DFT results

- Hf1 S2 Se4 Sn2 [P3m1]: rev-vdW-DF2 formation energy from the elements -0.73 eV per atom